{"formula": "Al-doped Σ7 (321)[-111] symmetric tilt grain boundary of bcc Mo", "case": "substitutional at Mo site, 5.38 solute atoms/nm²", "xc": "PBEsol + Landauer transport", "remark": "the same calculation in r2SCAN missed its lab check on pure metals' clean boundaries; the solute changed the boundary's structure; may not be converged", "solute-induced increase in specific grain boundary resistance [fΩ m²]": 0.487, "AR [fΩ m²]": 1.23, "1 − T̄ (T̄ = mean electron transmission probability) [%]": 60.2, "areal Landauer conductance [×10¹⁵ S/m²]": 0.4908}